polar Pca2₁ Hf0.5Zr0.5O2 containing Er on 6.25% of cation sites together with compensating O-site vacancies on 1.56% of O sites, (001) epitaxial film, 0% biaxial strain, alloy modeled by one Hf15Zr15Er2O63 SQS | r²SCAN+rVV10 | Q_Bader(Er), mean 2.20 e | Q_Bader(Hf), mean 2.73 e | Q_Bader(Zr), mean 2.69 e | Q_Bader(O), mean -1.36 e